Calculated properties

Compound	Case	Method	Remark	Result
single W atom on freestanding 1H-WSe2 monolayer with two adjacent Se vacancies in the top Se layer	adsorption from the upper side, 79 sheet atoms per supercell	r2SCAN+rVV10	-	highest filled level relative to the vacuum (on the atom's side) -4.79 eV; lowest empty level relative to the vacuum (on the atom's side) -4.03 eV
amorphous indium gallium zinc oxide with an atomic ratio of In:Ga:Zn = 2:1:1	O atom (bonded to 2 In and 1 Zn; 3.30 Å from the defect) at interstitial H (charge -1; as H on metal; nearest metals In at 1.7 Å, Zn at 2.3 Å, Ga at 3.0 Å, In at 3.4 Å and In at 3.4 Å)	r2SCAN meta-GGA	such values missed their lab check; a learned potential made the glass; usually not the lowest form at this charge	quadrupole coupling C_Q of ¹⁷O 4.57 MHz; field-gradient asymmetry η 0.69
one Mn atom on free-standing monolayer h-BN with a divacancy	-	HSE06+rVV10 on r2SCAN+rVV10 geometries	the same calculation in r2SCAN+rVV10 missed its lab check	binding energy (at its deepest site, against the free atom, positive if bound) 6.74 eV; energy relative to the free atom (at the transition state for passing through) -6.70 eV; energy relative to an adatom on the pristine sheet (at its deepest site) -6.56 eV; energy relative to an adatom on the pristine sheet (at the transition state for passing through) -6.52 eV
amorphous SiO2 surface bearing 4.1 OH groups per nm²	MoO2Br2 adsorbed on a full inhibitor layer of bis(dimethylamino)dimethylsilane (bound by SiMe2(NMe2)2 + H* → SiC4H12N* + C2H7N; 2.1 per nm²), less one molecule per cell,, A = 1.45 nm², P = 10 Pa	transition-state theory on optB88-vdW//r2SCAN+rVV10	not checked against measurements; one patch of a glass that a learned potential made; the reference layer relaxed to a lower form; the slab has a lower form; with estimated vibrations	log10 of the equilibrium fractional coverage by the intact molecule, ignoring reactions (400 °C) -8.1
V_O + H near the interface of a-SiO2 on a-InGaZnO4	at a depth of 0.8 Å in amorphous InGaZnO4 from interface 1	HISS	one site in one model; shallow levels aren't counted; the passivant doesn't stay bonded at the defect; includes a wider rearrangement of the stack	stable charge with the Fermi level at the VBM of amorphous InGaZnO4 3 e; stable charge with the Fermi level at the CBM of amorphous InGaZnO4 1 e
reaction Ru(Me-amd)(CO)* → Ru(Me-amd)* + CO* on Ru(0001)	Me-amd: N,N'-dimethylacetamidinate	optB88-vdW//rev-vdW-DF2	this method puts whole depositions too far uphill	reaction energy (each species adsorbed separately) 0.29 eV
Sc-doped wurtzite GaN with Sc on 33.3% of cation sites, filling adjacent (0001) planes one after another	unstrained Ga32Sc16N48 supercell	DFT-LDA	-	lattice constant a 3.248 Å; lattice constant c 5.235 Å
Si nitride Si-N bond cleavage by F⁻ (SiF3-NHSiH3 cluster, water as solvent)	1 further explicit water, etchant at 1 mol/L, associative path	ωB97M-V/C-PCM//B3LYP-D4	this method missed its lab check; with so few waters the separated reactants lie too high, so the etchant seems too reactive	Gibbs energy of the reactant complex relative to the separated reactants (25 °C) 1.3 kJ/mol; Gibbs energy of the first transition state relative to the separated reactants (Si-F forms, 25 °C) 7.7 kJ/mol; Gibbs energy of the first intermediate relative to the separated reactants (adduct, 25 °C) -77.0 kJ/mol; Gibbs energy of the second transition state relative to the separated reactants (Si-O forms and H transfer, 25 °C) -9.2 kJ/mol; Gibbs energy of the second intermediate relative to the separated reactants (adduct, 25 °C) -85.4 kJ/mol; Gibbs energy of the third transition state relative to the separated reactants (Si-N breaks, 25 °C) -74.0 kJ/mol
aqueous cleavage of the Si-F bond of SiF3-F by HO2⁻ (keeping its O-O bond)	3 additional explicit H₂O, etchant at 1 mol L⁻¹, associative reaction path	ωB97M-V/SMD//B3LYP-D4	this method missed its lab check	electronic energy of the reactant complex relative to the separated reactants -16.7 kJ/mol; electronic energy of the first intermediate relative to the separated reactants (adduct) -145.7 kJ/mol; electronic energy of the second transition state relative to the separated reactants (Si-O forms) -134.0 kJ/mol; electronic energy of the second intermediate relative to the separated reactants (adduct) -156.0 kJ/mol; electronic energy of the third transition state relative to the separated reactants (3 H transfers) -121.3 kJ/mol; electronic energy of the third intermediate relative to the separated reactants (adduct) -154.2 kJ/mol
Ge(100)-(2×1):Br with one Br per dimer atom	etch step (*Ge)2(*GeBr)GeBr + HBr(g) → (*Ge)2GeBr2 + *GeHBr (HBr breaking the Ge-Ge dimer bond), A_cell = 1.28 nm²	transition-state theory on r2SCAN+rVV10	this method missed its lab check on barriers	log10 of the rate of crossing the barrier in s⁻¹ (from the gas at 1 Torr, per free site, 25 °C) -23.6; log10 of the rate of crossing the barrier in s⁻¹ (from the gas at 1 Torr, per free site, 250 °C) -12.3; log10 of the rate of crossing the barrier in s⁻¹ (from the gas at 1 Torr, per free site, 600 °C) -6.0; log10 of the rate constant of crossing the barrier in s⁻¹ (from the adsorbed state, 25 °C) -18.0; log10 of the rate constant of crossing the barrier in s⁻¹ (from the adsorbed state, 250 °C) -5.5
Cu(100) with 3.9×10¹⁴ cm⁻² Cl adsorbed on the terrace	etch step *CuCl + *Cl → CuCl2(g) (the Cu is an adatom, and takes Cl from the terrace), 1.01 nm² slab cell	transition-state theory on RPBE//r2SCAN+rVV10	not checked against measurements; a higher saddle may lie on the way; the products lie above the transition state	log10 of the rate constant of crossing the barrier in s⁻¹ (25 °C) 11.7
gas-phase reaction Cu(hfac)2(CO) → Cu(hfac)2 + CO	hfac: hexafluoroacetylacetonato	r2SCAN-D4//PBE0-D3(BJ)	this method missed its lab check; a ligand is only loosely held	bond dissociation enthalpy at 298 K 13.7 kJ/mol